Simulation summary

HSE06 hybrid DFT predicts that Sr_Hf–F_O in monoclinic HfO₂ (charge 0, spin 1/2, on the O site with 3 Hf at a mean 2.08 Å, about C1 symmetry, nucleus: O with 1 O at 2.09 Å and 4 Hf at 2.19 to 2.43 Å, 2.09 Å from the atom with the most spin) (remark: this charge is never the stable one) has a PAW-sphere p spin population of the atom of 0.348 electrons.